| formula | space group | system | functional | remark | result |
|---|---|---|---|---|---|
| K₅HBr₄(1 1 0) | I4/mmm, tetragonal | 13.0 Å thick film | HSE06 hybrid DFT | - | ionization potential 5.05 eV |
| CaMg₃(101̄0) | P6₃/mmc, hexagonal | 11.7 Å thick film | MEAM (force field) | - | surface energy 0.55 J/m2 |
| ZrAuGa₂ | P4/mmm, tetragonal | lithium-on-gallium substitution, substitution level 1/16 | r²SCAN+SOC | - | density of states within about 0.4 eV of the Fermi level 0.386 states/eV per atom |
| Be₂ZnTe₃(0 1 0) | Cc, monoclinic | 6.1 Å thick film | DFT-LDA | - | electron affinity 3.88 eV |
| ordered Hf₁.₅Zr₁.₅Ir₂Cu | C2/m, monoclinic | - | SevenNet-0 (machine-learned potential) | doubtful: it relaxed to a cell whose proportions differ from the given one's by over 8% | shear modulus (Hill average) 21.43 GPa; Young's modulus (Hill average) 61.44 GPa; highest zone-centre vibration of the computed cell 179.0 cm⁻¹; Poisson's ratio (Hill average) 0.433; longitudinal speed of sound in a polycrystal 3.711 km/s; transverse speed of sound in a polycrystal 1.272 km/s |
| Cs₂NiPdC₄N₄Br₂ | I4/mmm, tetragonal | - | r2SCAN meta-GGA | - | elastic constant C44 2.44 GPa; largest spin moment on one atom 1.596 μB; energy of mixing from CsNiC2N2Br and CsPdC2N2Br in the I4/mmm structure -41.59 meV/atom; Poisson's ratio (Hill average) 0.342 |
| BaBi₂F₁₂ | P1̄, triclinic | - | r²SCAN+D4 | - | formation energy -2.52 eV/atom |
| CdHg₂S₃ | C2, monoclinic | bismuth-on-mercury substitution, substitution level 1/8 | HSE06+D3(BJ) | doubtful: it includes the strain energy of another functional's geometry | substitution energy 1.00 eV |
| BaGa₂Ge₂(1 0 0) | Cmcm, orthorhombic | 8.8 Å thick film | HSE06 hybrid DFT | - | density of states within about 0.2 eV of the Fermi level 0.242 states/eV per atom |
| BaY₂Ag₃ | - | (110)-oriented slab, about 8 Å thick, orientation given in the ordered crystal's axes, with europium in place of the outermost barium | r2SCAN meta-GGA | - | magnetic moment 0.88 μB/atom |
| CaPd₄In₂ | - | (100)-oriented slab, about 12 Å thick, orientation given in the ordered crystal's axes, with magnesium in place of the outermost calcium | HSE06 hybrid DFT | - | work function 4.16 eV |
| InSiTe₃ | P3̄1m, trigonal | - | GAM | - | electron effective mass 0.30 m_e |
| Hf₆CuTe₂ | P6̄2m, hexagonal | - | MACE-MPA-0 (machine-learned potential) | - | lowest optical phonon at the zone centre (negative if imaginary) 53.57 cm⁻¹ |
| RhPt₃(1 1 1) | Pm3̄m, cubic | 9.0 Å thick film | DFT (PBEsol) | doubtful | density of states within about 0.2 eV of the Fermi level 1.991 states/eV per atom |
| Sc5AuAl4 | P4/mmm | (101) surface, 9.9 Å film | DFT-LDA | - | density of states within about 0.2 eV of the Fermi level 0.844 states/eV per atom |
| CaIn₂Te₃S | C2, monoclinic | - | r2SCAN meta-GGA | - | theoretical band gap 1.47 eV |
| Y4Bi3PS4 | I-42m | - | PET-OMat-S (machine-learned potential) | - | highest zone-centre vibration of the computed cell 253.2 cm⁻¹; energy of mixing from YBiS and YPS in the P4/nmm structure 17.82 meV/atom |
| IrBiP | P2₁/c, monoclinic | - | PET-OMat-S (machine-learned potential) | - | lowest optical phonon at the zone centre (negative if imaginary) 67.93 cm⁻¹ |
| ZrPtS3Se | P3m1 | neutral Zr-on-Pt antisite, 24-atom cell | DFT-LDA | - | theoretical widest gap near the Fermi level 0.421 eV; theoretical gap between filled and empty levels 0.421 eV |
| Ti₄VGa₃ | I4/mcm, tetragonal | - | DFT (PBEsol) | - | lowest optical phonon at the zone centre (negative if imaginary) 88.91 cm⁻¹ |
| CrNi₃Mo₄B₄ | Aem2, orthorhombic | - | PET-OMat-S (machine-learned potential) | - | bulk modulus 257 GPa |
| Sr2PbO4-type dicadmium stannate | - | lead-on-cadmium substitution, substitution level 1/8 | r²SCAN+rVV10 | - | substitution energy 0.75 eV |
| ordered AlP₀.₄Sb₀.₆(1 0 0) | Imm2, orthorhombic | 4.2 Å thick film | HSE06 hybrid DFT | - | mean distance to the nearest neighbour 2.424 Å; distance between the film's outermost nuclei 3.110 Å; shortest distance between two atoms 2.288 Å |
| Y₃AgIn₅ | P31m, trigonal | neutral indium-site vacancy (12-fold site), 27 atoms/cell | r²SCAN+SOC | - | density of states within about 0.4 eV of the Fermi level 0.408 states/eV per atom |
| MnCo2Sn | Fm-3m | Zn substituting for Mn, 1 in 8 | PBEsol+DMFT | - | largest lasting moment of a d shell in the paramagnet 3.574 μB; largest instantaneous moment of a d shell 3.723 μB |
| ordered InP₀.₈₇₅As₀.₁₂₅ | Pmmm, orthorhombic | neutral lithium interstitial, 32 atoms/cell | r²SCAN+D3(BJ) | - | density of states within about 0.4 eV of the Fermi level 0.387 states/eV per atom |
| Ba₂CaTaO₆(0 1 0) | C2/m, monoclinic | 8.9 Å thick film | r2SCAN meta-GGA | - | density of states within about 0.2 eV of the Fermi level 1.000 states/eV per atom |
| Sr₂Sb(1 0 0) | I4/mmm, tetragonal | 4.9 Å thick film | DFT-LDA | - | ionization potential 2.44 eV |
| MnAuO3 | P21/m | (100) surface, 4.4 Å film | LDA+U | not the ground state; doubtful: it includes the strain energy of another functional's geometry | surface energy 0.71 J/m2 |
| ordered BaMg₀.₇₅Zn₀.₂₅ | P4/mmm, tetragonal | indium-on-zinc substitution, substitution level 1/4 | DFT (PBEsol) | - | density of states within about 0.4 eV of the Fermi level 0.916 states/eV per atom |
| L21 NbNi₂Ga | - | tantalum-on-niobium substitution, substitution level 1/8 | PET-OMat-S (machine-learned potential) | - | substitution energy -0.10 eV |
| ScSbO₄ | C2/c, monoclinic | neutral antimony-site vacancy, 24 atoms/cell | DFT-LDA | doubtful: the moment doesn't fit the electron count, so bands are partly filled on this k-mesh | net spin moment of the cell 3.892 μB; largest spin moment on one atom 0.963 μB |